First-principles data

r2SCAN run on BaPtAs in P213 finished: formation energy = -1.16 eV per atom
r²SCAN+U run on Tl3VBr5 in P63/mcm finished: formation energy = -1.02 eV per atom